Computed values

CaLa$_{2}$Co$_{4}$Ga$_{2}$ (C2/m, #12) was studied in DFT-r2SCAN, where its net magnetization equals 0.35 T and its spin polarization at E$_{F}$ equals 11 %. Within DFT-r2SCAN, Co2Ni6Pt (C2/m) is found to have a net magnetization of 1.00 T and a spin polarization at E$_{F}$ of -70 %. Within DFT-r2SCAN, RbMnHfS$_{3}$ (Cmcm, #63) is found to have a net magnetization of 0.33 T and a spin polarization at E$_{F}$ of -100 %. KPaPuS$_{4}$ (Imma, #74) was studied in r2SCAN+rVV10, where its net magnetization equals 0.33 T. La2CoCrO6 (P21/c) was studied in r2SCAN+U, where its net magnetization equals 0.30 T. Gd$_{2}$AuAl$_{6}$Si$_{4}$ (R$\bar{3}$m, #166) was studied in DFT-r2SCAN, where its net magnetization equals 0.65 T and its spin polarization at E$_{F}$ equals 11 %. Within r2SCAN+U, Ba$_{4}$CuIr$_{2}$O$_{9}$ (P1, #1) is found to have a net magnetization of 0.047 T. CaNiRhO$_{4}$ (C2/c, #15) was studied in r2SCAN+U, where its net magnetization equals 0.14 T and its spin polarization at E$_{F}$ equals 100 %.